With r2SCAN, we obtain for Mg$_2$CdTeSe$_2$ [#36] a clamped-ion permittivity ε$_∞$ computed with the r2SCAN functional of 5.15.